Compound & Symmetry & Functional & Calculated band-gap energy [eV] \\
\hline
Ag1 Be1 Li1 Si1 Te4 & No. 82 & DD-RSH-CAM with spin-orbit coupling & 1.17 \\
O6 Rb1 Te2 & No. 12 & HSE06 & 2.38 \\